compound & symmetry & method & undoped Seebeck coefficient with scattering by density of states (900 K) [μV/K] \\
\hline
SnCuLa$_3$Se$_7$ & P6$_3$, no. 173 & r2SCAN + spin-orbit coupling & -295 \\